Formula, Case, Theory, Remark, Core-level As 3d5/2 binding-energy shift (relative to the substrate's own line) [eV]
"bare, unpassivated (110) GaAs", "surface As atom (bonded to 3 Ga, and to Ru of the adsorbate; 0.1 Å below the adsorbate-free surface's top heavy atom) beside intact adsorbed RuO4, 0.74 nm⁻² coverage", HSE06 ΔSCF on r²SCAN+rVV10 geometries, "its lab check passed, but had no case like this; partly dissociated, with a bond stretched by over 18%; a bond of the surface opens", 0.59